DFT results

compound	space group	case	method	remark	hole mass (harmonic mean over directions) [m_e]
In2GaAlS5O	Cm, #8	uniaxially strained by -3.6% along [010], zero transverse strain	DFT (r2SCAN)	doubtful	0.638